First-principles data

| Compound | Method | Remark | lg(k_f/s⁻¹) at 200 °C, site-normalised, unit coverages | lg(k_f/s⁻¹) at 300 °C, site-normalised, unit coverages | lg(k_f/s⁻¹) at 400 °C, site-normalised, unit coverages | log10 of the reverse rate coefficient in s⁻¹ per surface site at 300 °C, for unit coverages of the reacting species |
|---|---|---|---|---|---|---|
| MoCl4* + SiCl3* → MoCl3* + SiCl4* on tetragonal MoSi2(112) (Si termination) | harmonic transition-state theory on RPBE//rev-vdW-DF2 | the surface itself rearranges; only an estimate, as no saddle converged | -5.2 | -2.2 | 0.0 | -10.2 |